Simulation summary

PBEsol + Kubo-Greenwood predicts that amorphous W80P20 (melt-quenched, atoms at rest) (remark: the same calculation in r2SCAN missed its lab check on glasses; a learned potential made the glass) has a residual resistivity of 143 μΩ cm.
ωB97M-V//ωB97X-D3(BJ) predicts that the dissociation of gaseous RuOBr⁺ into RuO and Br⁺ (remark: not checked against measurements; a ground state's spin is unsure) has a dissociation energy at 0 K of 5.77 eV.
DFT-r2SCAN gives an In atom (neighbours O at 2.09, 2.10, 2.11, 2.18 and 2.30 Å; nearest metal Ga at 2.99 Å; 5.13 Å from the defect) at an O vacancy (charge +1; the missing O was bonded to 1 In, 2 Ga and 1 Zn; nearest metals Ga at 2.0 Å, In at 2.4 Å, Ga at 2.5 Å, Ga at 2.8 Å and Zn at 2.9 Å) in amorphous InGaZnO4 (remark: a learned potential made the glass; it may ionize in a larger cell; this form is never the stable one in HSE06) a net s spin on the atom (in its PAW sphere) of 0.006 electrons, a net p spin on the atom (in its PAW sphere) of 0.003 electrons and a net d spin on the atom (in its PAW sphere) of 0.002 electrons.
BEEF-vdW on rescaled rev-vdW-DF2 geometries predicts that subsurface interstitial H under the Si-terminated MnP-type RhSi(011) surface (axes b < a < c, 1.3 H atoms/nm², most stable site 2.15 to 4.3 Å deep) (remark: the same calculation in rev-vdW-DF2 missed its lab check on pure metals) has an absorption energy (H taken from gaseous ½ H2, negative if exothermic) of 0.85 eV and an energy relative to H on the surface of 0.90 eV.
transition-state theory on ωB97M-V//r2SCAN+rVV10 gives the reaction Ru(CO)3(tmm·H)* + H2 → RuH(CO)3* + tmm·H2 on amorphous SiO2 with 4.1 OH per nm², carrying the product of O-H* + Ru(tmm)(CO)3 → O-Ru(CO)3(tmm·H)* (1.45 nm² cell, gas at 10 Pa) (remark: not checked against measurements; one patch of a glass that a learned potential made; the slab has a lower form) a log10 of the net rate per site in s⁻¹, ignoring competing reactions (150 °C) of -10.3, a log10 of the net rate per site in s⁻¹, ignoring competing reactions (250 °C) of -7.6, a log10 of the net rate per site in s⁻¹, ignoring competing reactions (350 °C) of -5.8 and a log10 of the net rate per site in s⁻¹, ignoring competing reactions (450 °C) of -4.5.
B3LYP-D4/C-PCM with no outer waters predicts that [Ni(C<sub>2</sub>H<sub>8</sub>N<sub>2</sub>)<sub>2</sub>(H<sub>2</sub>O)<sub>2</sub>]2+ in water (octahedral, triplet, ligand bound by 4 amine N; ligand, in any protonation state: ethylenediamine) has a shortest bond length from Ni to the ligand's amine N of 2.107 Å, a longest bond length from Ni to the ligand's amine N of 2.113 Å and a bond length from Ni to water of 2.185 Å.
PBE0-D3(BJ)//ωB97X-D3(BJ) predicts that the gas-phase ion-pair formation e⁻ + ScCl2(SMe) → ScCl(SMe)⁺ + Cl⁻ + e⁻ (remark: not checked against measurements) has a thermochemical threshold energy at 0 K of 8.17 eV.
DFT-r2SCAN gives Cl at the Σ11 (113)[1-10] symmetric tilt grain boundary in bcc Mo (substituted for the most compressed Mo atom, one solute atom per 0.99 nm² of grain boundary) (remark: this method missed its lab check; the solute relaxes over 1 Å off that site) a segregation energy from a substitutional site in bulk Mo (negative if bound) of -2.14 eV.
ωB97M-V//ωB97X-D3(BJ) gives the gas-phase dissociation InMe3(PH3)⁻ (in loosely held pieces) → InMe2(PH3) + CH3⁻ (remark: not checked against measurements) a dissociation energy at 0 K of 2.80 eV.
r2SCAN+rVV10 with spin–orbit coupling predicts that Zr_Mo–V_Se complex in free-standing monolayer 2H-MoSe<sub>2</sub> (remark: such values missed their lab check) has a transition level above valence band (+1/0) of -0.27 eV, a transition level below conduction band (+1/0) of 1.73 eV and a transition level relative to the vacuum level (+1/0) of -5.75 eV.
PBEsol + transition-state theory with r2SCAN vibrations gives the lanthanum vacancy (V<sub>La</sub>) in tetragonal LaSi<sub>2</sub> (lanthanum disilicide) (space group I4<sub>1</sub>/amd) (remark: the same calculation in r2SCAN missed its lab check on diffusion in compounds; a lower path may exist) a log10 of the defect's own diffusion coefficient in cm²/s at 300 °C (along c) of -29.1.
DFT-r2SCAN gives a Ga vacancy near the interface of Al2O3 on GaN(0001) (in GaN, 6.1 Å from interface 1 (GaN (0001), Ga face, against Al<sub>2</sub>O<sub>3</sub>), 4 N neighbours) (remark: one site in one model; the defect moves or rebonds away from this site; not converged with the cell's size; a broken-symmetry spin state; the same calculation in HSE06 missed its lab check) an effective correlation energy U (charge +2) of -0.14 eV and an effective correlation energy U (charge +1) of -0.24 eV.
DFT-HSE06 predicts that H interstitial in 2:2:1 (In:Ga:Zn) amorphous In-Ga-Zn oxide (averaged over sites) (remark: a learned potential made the glass; not checked against measurements; in r2SCAN it would probably ionise first at some sites) has a lowest single-hop barrier (charge -1, H moves among the metals) of 0.66 eV.
rev-vdW-DF2 predicts that CHCHC/Co(0001) has a net Bader charge on the adsorbate of -0.89 e, a work function change on adsorption (one adsorbate per 0.85 nm²) of -0.42 eV and a highest harmonic wavenumber of the adsorbate of 3002 cm-1.
transition-state theory on r2SCAN+rVV10 gives the reaction [C5H7O2]* + AlMe2(OiPr) → Me* + [C5H7O2]AlMe(OiPr)* (AlMe2(OiPr) = isopropoxodimethylaluminium) at a full inhibitor layer of acetylacetone (enol) (bound by Hacac + OH* → C5H7O2* + H2O; 3.6 per nm²), less one molecule per cell, on a-Al<sub>2</sub>O<sub>3</sub> (7.2 OH/nm²) (in-plane cell area 1.11 nm², pressure of the gas 10 Pa) (remark: not checked against measurements; a higher saddle may lie on the way; one patch of a glass that a learned potential made; the slab has a lower form; with estimated vibrations) a log10 of the prefactor of the reaction from the adsorbed state in s⁻¹ (250 °C) of 13.1 and a log10 of the rate constant of the reaction from the adsorbed state in s⁻¹ (250 °C) of 0.0.
transition-state theory on optB88-vdW//r2SCAN+rVV10 gives bis(ethylcyclopentadienyl)ruthenium adsorbed on a full inhibitor layer of aniline (bound by aniline + OH* → C6H6N* + H2O; 2.7 per nm²) on amorphous TiO2 with 4.1 OH per nm² (1.46 nm² cell) (remark: not checked against measurements; one patch of a glass that a learned potential made; with estimated vibrations) a Arrhenius activation energy of molecular desorption (250 °C) of 1.32 eV, a log10 of the rate constant of molecular desorption in s⁻¹ (150 °C) of 2.4, a log10 of the rate constant of molecular desorption in s⁻¹ (250 °C) of 5.5 and a log10 of the rate constant of molecular desorption in s⁻¹ (350 °C) of 7.5.
r2SCAN+rVV10 on rescaled r2SCAN geometries gives N trapped at a vacancy of Ni in NiSi (space group Pnma) (remark: not checked against measurements) a log10 of the vacancies per host atom needed to trap half of the N (100 °C) of -27.1, a log10 of the vacancies per host atom needed to trap half of the N (400 °C) of -15.2 and a log10 of the vacancies per host atom needed to trap half of the N (800 °C) of -9.6.
PBE0-D3(BJ) gives the gas-phase reaction SiH3(OtBu) → SiH3 + OtBu (remark: not checked against measurements) a bond dissociation enthalpy at 298 K of 436.1 kJ/mol and a reaction entropy at 298 K and 1 bar of 163 J/(mol K).
RPBE gives NH<sub>2</sub> on clean Ir(111) (molecular adsorption, coverage 0.98 nm⁻²) (remark: the same calculation in r2SCAN+rVV10 missed its lab check) an adsorption energy (negative if bound) of -2.36 eV.
DD-r2SCAN + one-dimensional multiphonon theory with HSE06 coupling predicts that substitutional tin next to substitutional platinum (Sn<sub>Si</sub>–Pt<sub>Si</sub>) in diamond cubic silicon (space group Fd-3m) (total spin moment of 0 μB in the +2 charge state and 1 μB in the +1 charge state) (remark: such values missed their lab check badly, and real capture can be far faster) has a direct multiphonon capture cross-section at 300 K (hole capture at charge +1) of 1.7e-16 cm².
rev-vdW-DF2 gives the reaction Ru(Me-amd)(CO)* → Ru(CO)* + Me-amd* on Ru(10-11) (Me-amd: N,N'-dimethylacetamidinate) a Ru-N distance in the transition state (breaking bond) of 2.97 Å, a magnitude of the transition state's imaginary frequency (rigid slab) of 118 cm-1, a net Bader charge on the adsorbate in the transition state of -0.81 e and a zero-point correction to the forward barrier of -0.04 eV.
vdW-DF2 gives N<sub>2</sub>O on clean Cu(111) (coverage 1.14 per nm², reacted: split into N2 (on Cu) and O (on Cu), 1 N-O bond opened) (remark: the same calculation in r2SCAN+rVV10 missed its lab check; other products may be lower) a reactive adsorption energy from the gas (negative if exothermic) of -2.57 eV.
optB86b-vdW on r2SCAN geometries gives titanium diffusion by exchange with a vacancy in cubic CoSi<sub>2</sub> (cobalt disilicide) (space group Fm-3m) (on the Co sublattice, in a pair with one Co vacancy) (remark: the same calculation in r2SCAN missed its lab check; an upper bound) an activation energy of diffusion at a fixed vacancy concentration of 1.14 eV.
r2SCAN+rVV10 predicts that the reaction GeH3C4H9(g) → GeH2C4H9* + H* (dissociative adsorption) at two bonded surface atoms (bare Ge and bare Ge) on otherwise H-terminated Ge(110) (lateral cell area of 1.36 nm²) (remark: not checked against measurements) has an adsorption energy before reaction (negative if bound) of -0.60 eV and a reaction energy (from the separated reactants to the product) of -1.91 eV.
harmonic transition-state theory on rev-vdW-DF2 gives SiH<sub>2</sub>N(CH<sub>3</sub>)<sub>2</sub>* → SiHN(CH<sub>3</sub>)<sub>2</sub>* + H* on the Si-terminated tetragonal MoSi<sub>2</sub>(112) surface (remark: this method missed its lab check on barriers) a log10 of the forward rate constant in s⁻¹ (200 °C) of 6.5, a log10 of the forward rate constant in s⁻¹ (300 °C) of 7.7 and a log10 of the forward rate constant in s⁻¹ (400 °C) of 8.5.
ωB97M-V//ωB97X-D3(BJ) predicts that dissociative electron attachment to gas-phase FCN yielding F⁻ and CN (parent molecule: cyanogen fluoride) (remark: not checked against measurements) has a thermochemical threshold energy at 0 K of 2.17 eV.
r2SCAN-D4//ωB97X-D3(BJ) gives gaseous TeOCl2 (name: dichlorooxotellurium) (remark: not checked against measurements) a vertical ionization energy of 10.51 eV, an adiabatic ionization energy of 10.24 eV, a vertical electron affinity of 0.95 eV and an anion vertical detachment energy of 3.90 eV.
HSE06 on r2SCAN geometries gives a Ga atom (bonded to 4 O; 3.79 Å from the defect) at an O vacancy holding one H (charge -1; as H on metal; the missing O was bonded to 3 Ga; nearest metals Ga at 1.8 Å, Ga at 1.9 Å, Ga at 2.4 Å, Ga at 3.3 Å and Ga at 3.6 Å) in amorphous Ga2O3 (remark: such values missed their lab check; a learned potential made the glass; metals trap two of the electrons, and in HSE06 such forms are almost never as stable as charge +1; the sign means little, as η is near 1) a quadrupole coupling C_Q of ⁷¹Ga of -19.3 MHz.
HSE06 on r2SCAN geometries predicts that an O atom (bonded to 1 Ga and 2 Zn at 1.81 to 1.92 Å) in a-In–Ga–Zn–O with cation ratio In:Ga:Zn = 1:3:2 (quenched structure 5, no defects) (remark: such values missed their lab check; a learned potential made the glass) has a quadrupole coupling C_Q of ¹⁷O of 3.92 MHz.
transition-state theory on rev-vdW-DF2//r2SCAN+rVV10 (no better than guessing on published processes) predicts that the initial uptake of tricarbonyl(2,3-dimethylbutadiene)ruthenium after the inhibitor trimethoxy(propyl)silane (100 Pa; a full layer wherever it stays) on pristine Ru(0001) compared with an amorphous Si<sub>3</sub>N<sub>4</sub> surface carrying 4.3 NH<sub>2</sub> and 4.3 NH groups per nm² (gas-phase precursor at a pressure of 10 Pa) (remark: this method missed its lab check on sticking probabilities; first steps on ideal surfaces, not a film's selectivity; one patch of a glass that a learned potential made; the slab has a lower form; this approach missed its lab check on selectivity; uptake on Ru(0001) may be too high) has a log10 of the uptake rate on Ru(0001) over that on Si3N4 (150 °C) of -3.1, a log10 of the uptake rate on Ru(0001) over that on Si3N4 (250 °C) of -3.0 and a log10 of the uptake rate on Ru(0001) over that on Si3N4 (350 °C) of -2.9.
LAK gives hexagonal lithium carbide LiC<sub>6</sub> (space group P6/mmm) (remark: not checked against measurements) a ballistic conductance per area (across the (0001) plane) of 0.310 ×10¹⁵ S/m², a ballistic conductance per area (across the (10-10) plane) of 0.711 ×10¹⁵ S/m², a ballistic conductance per area (across the (11-20) plane) of 0.702 ×10¹⁵ S/m², a ballistic conductance per area (across the (10-11) plane) of 0.541 ×10¹⁵ S/m² and a ballistic conductance per area (mean over all planes) of 0.592 ×10¹⁵ S/m².
rev-vdW-DF2 gives the CH<sub>3</sub>CCHCCH<sub>3</sub> adsorbate on the Al/Rh-terminated RhAl(110) facet a net Bader charge on the adsorbate of -0.31 e, a work function change on adsorption (one adsorbate per 1.01 nm²) of -0.61 eV and a highest harmonic wavenumber of the adsorbate of 2987 cm-1.